First-principles data

Ti2RhCu2Ge2Si2 (Pnma) by r²SCAN → formation energy -0.5 eV per atom